| compound | space group | method | σ_abs/V for a small spherical nanoparticle in water at λ = 400–700 nm [μm²/μm³] | σ_abs/V for a small spherical nanoparticle in water at λ = 700–1350 nm [μm²/μm³] |
|---|---|---|---|---|
| Ga3LaRh2 | Cmcm | r²SCAN | 20 | 5.2 |
| AuBe12 | I4/mmm | r²SCAN | 10 | 6.8 |